Calculated properties

Calculations on zinc-blende SiSn(110) (6.4 Å film, hydrogen-capped) with SevenNet-l3i5 (machine-learned potential) yield a surface energy relative to the bulk and H2 molecules of 0.535 J/m².
Calculations on the (110) surface of zinc-blende SnC (F-43m) (8.9 Å film, hydrogen-capped) with DFT (r2SCAN) (remark: doubtful: it includes the strain energy of another functional's geometry) yield a surface energy relative to the bulk and H2 molecules of -0.167 J/m².
Calculations on 3C-SiC(110) (#216) (9.3 Å film, hydrogen-capped) with DFT (PBE) yield a surface energy relative to the bulk and H2 molecules of -0.113 J/m².
With DFT (PBE), we obtain for the (110) surface of SnGe (F-43m) (11.0 Å film, hydrogen-capped) a surface energy relative to the bulk and H2 molecules of 0.416 J/m².
Calculations on SiGeC₂(100) (#115) (7.9 Å film, hydrogen-capped) with DFT (LDA) (remark: doubtful: it includes the strain energy of another functional's geometry) yield a surface energy relative to the bulk and H2 molecules of -0.331 J/m².
Calculations on SnSi₂(100) (#74) (4.0 Å film, hydrogen-capped) with DFT (PBEsol) yield a surface energy relative to the bulk and H2 molecules of 0.204 J/m².
With DFT (PBE), we obtain for the (110) surface of C (Fd-3m) (8.8 Å film, hydrogen-capped) a surface energy relative to the bulk and H2 molecules of -0.815 J/m².
With DFT (PBE), we obtain for the (010) surface of SnSiGe (Cm) (6.3 Å film, hydrogen-capped) a surface energy relative to the bulk and H2 molecules of 0.276 J/m².
With DFT (LDA), we obtain for hexagonal diamond Si(101̄0) (10.0 Å film, hydrogen-capped) (remark: doubtful: it includes the strain energy of another functional's geometry) a surface energy relative to the bulk and H2 molecules of 0.011 J/m².
With PBE+D3(BJ), we obtain for SnGe₅(010) (#44) (6.2 Å film, hydrogen-capped) (remark: doubtful: it includes the strain energy of another functional's geometry) a surface energy relative to the bulk and H2 molecules of 0.502 J/m².
With DFT (LDA), we obtain for GeSi₇(010) (#35) (4.7 Å film, hydrogen-capped) (remark: doubtful: it includes the strain energy of another functional's geometry) a surface energy relative to the bulk and H2 molecules of 0.234 J/m².
Calculations on Ge(110) (14.3 Å film, hydrogen-capped) with r²SCAN+rVV10 (remark: doubtful: it includes the strain energy of another functional's geometry) yield a surface energy relative to the bulk and H2 molecules of 0.445 J/m².